Computed values

a Ga vacancy near the interface of HfO2 on GaAs(110), 1.1 Å into the GaAs from interface 2, the lower (110) face of GaAs against HfO2, at a site bonded to 3 As + 1 O | r2SCAN (remark: one site in one model; one charge is only metastable; the defect moves or rebonds away from this site; the same calculation in HSE06 missed its lab check) | transition level above valence band of GaAs (+1/0): -0.36 eV | transition level above valence band of GaAs (0/-1): -0.08 eV